Mo2SSe2Te, Br at the S position (Br(S)) in a sheet, Br doping level: 25%
functional: HSE12s
remark: doubtful: the k-mesh, or the interpolation on it, may be too coarse
calculated maximum gap around the Fermi energy: 0.888 eV
calculated highest occupied to lowest unoccupied eigenvalue gap: 0.888 eV

Ni3Ta2 (110) (P4/nmm, tetragonal), 8.9 Å thick film
functional: MACE-MPA-0 (machine-learned potential)
surface formation energy: 2.0 J m⁻²

Mo3Nb2Ta (010) (Cmmm, orthorhombic), 6.9 Å thick film
functional: r²SCAN
surface formation energy: 2.7 J m⁻²

Pb3SSe2 (P-1)
functional: r²SCAN
cell parameter a: 4.321 Å
lattice parameter b: 7.482 Å
unit-cell parameter c: 11.43 Å